Computed values

At the r²SCAN level, a neutral phosphorus vacancy in CrPd$_{5}$P in No. 123 (28-atom cell, from the pure elements) shows a formation energy of 3.23 eV.